| Formula | Case | Functional | Remark | Result |
|---|---|---|---|---|
| amorphous In-Zn-O with In:Zn = 1:1 | In atom (with a share of the trapped electrons; neighbours O at 2.10, 2.17, 2.24, 2.37 and 2.49 Å; nearest metal In at 3.07 Å; 1.82 Å from the defect) at an O vacancy with one H 2.2 Å away (charge -1; as H on metal; the missing O was bonded to 2 In and 1 Zn; the metals nearest to the vacant site are In at 1.6 Å, In at 1.8 Å, Zn at 2.3 Å, In at 3.2 Å and In at 3.3 Å) | r²SCAN ΔSCF | not checked against measurements; a learned potential made the glass; the structure isn't a minimum in HSE06; it may ionize in a larger cell; metals trap two of the electrons, and in HSE06 such forms are almost never as stable as charge +1; without the cell's charged background, about 0.2 eV higher per unit of positive charge | ΔE$_B$(In 3d) with respect to the pristine-film In average -0.01 eV |
| amorphous In-Ga-Zn oxide (In:Ga:Zn = 2:1:3) | In atom (neighbours O at 2.15, 2.17, 2.23, 2.24 and 2.26 Å; H at 1.74 Å; nearest metal Zn at 3.00 Å; 1.74 Å from the defect) at an O vacancy holding one H (charge -1; as H on metal; the missing O was bonded to 1 In, 1 Ga and 1 Zn; nearest metals Zn at 1.7 Å, Ga at 1.7 Å, In at 2.3 Å, In at 2.8 Å and Zn at 3.2 Å) | HSE06 ΔSCF on r²SCAN geometries | not checked against measurements; a learned potential made the glass; it may ionize in a larger cell; metals trap two of the electrons, and in HSE06 such forms are almost never as stable as charge +1; without the cell's charged background, about 0.2 eV higher per unit of positive charge | ΔE$_B$(In 3d) with respect to the pristine-film In average -0.96 eV |
| amorphous In-Zn-O with In:Zn = 1:2 | In atom (neighbours O at 2.03, 2.06, 2.10, 2.17 and 2.36 Å; nearest metal Zn at 3.00 Å; 1.95 Å from the defect) at an O vacancy (charge +2; the missing O was bonded to 2 In and 2 Zn; nearest metals Zn at 1.9 Å, In at 1.9 Å, Zn at 2.0 Å, In at 2.5 Å and Zn at 3.0 Å) | r²SCAN ΔSCF | not checked against measurements; a learned potential made the glass; without the cell's charged background, about 0.2 eV higher per unit of positive charge | ΔE$_B$(In 3d) with respect to the pristine-film In average 0.35 eV |
| amorphous In-Ga oxide (In:Ga = 2:1) | In atom (neighbours O at 2.01, 2.09, 2.10, 2.17 and 2.63 Å; nearest metal Ga at 3.07 Å), defect-free, quenched sample 8 | LAK ΔSCF on r²SCAN geometries | not checked against measurements; a learned potential made the glass | ΔE$_B$(In 3d) with respect to the pristine-film In average 0.59 eV |
| amorphous In-Zn-O with In:Zn = 2:1 | In atom (with a share of the trapped electrons; neighbours O at 2.02, 2.06, 2.13 and 2.14 Å; nearest metal In at 3.05 Å; 3.73 Å from the defect) at an O vacancy (charge 0; the missing O was bonded to 3 In and 1 Zn; nearest metals In at 1.6 Å, Zn at 1.8 Å, In at 2.0 Å, In at 2.9 Å and In at 3.7 Å) | HSE06 ΔSCF on r²SCAN geometries | not checked against measurements; a learned potential made the glass; includes a lasting rearrangement of the glass | ΔE$_B$(In 3d) with respect to the pristine-film In average 0.27 eV |
| amorphous InGaZnO_x (In/Ga/Zn molar ratio 2/1/2) | In atom (with a share of the trapped electrons; neighbours O at 2.28, 2.29, 2.34 and 2.42 Å; H at 2.30 Å; nearest metal Zn at 2.81 Å; 1.68 Å from the defect) at an O vacancy with one H 2.1 Å away (charge -1; as H on metal; the missing O was bonded to 3 In and 1 Zn; the metals nearest to the vacant site are Zn at 1.7 Å, In at 1.7 Å, In at 2.1 Å, In at 2.6 Å and Zn at 3.6 Å) | r²SCAN ΔSCF | not checked against measurements; a learned potential made the glass; it may ionize in a larger cell; metals trap two of the electrons, and in HSE06 such forms are almost never as stable as charge +1; without the cell's charged background, about 0.2 eV higher per unit of positive charge | ΔE$_B$(In 3d) with respect to the pristine-film In average -0.17 eV |
| amorphous SiO2 on amorphous InGaZnO4 | In atom (bonded to 5 O at 2.09 to 2.17 Å and 1 F at 2.21 Å; bonded to the added F; 4.4 Å into the amorphous InGaZnO4 from the interface) at an O vacancy with added H and F (charge +2; 2.9 Å into the amorphous InGaZnO4 from the interface) in a stack | r²SCAN ΔSCF on HSE06 geometries | atoms' shifts narrowly missed their lab check; one small model of the interface; includes a wider rearrangement of the stack | In 3d CLS vs. the same atom with the defect absent 0.55 eV |
| amorphous In-Ga-O with In:Ga = 1:5 | In atom (neighbours O at 2.11, 2.14, 2.17, 2.17, 2.20 and 2.35 Å; nearest metal Ga at 3.17 Å), defect-free, melt-quenched sample 8 | HSE06 ΔSCF on r²SCAN geometries | not checked against measurements; a learned potential made the glass | ΔE$_B$(In 3d) with respect to the pristine-film In average -0.28 eV |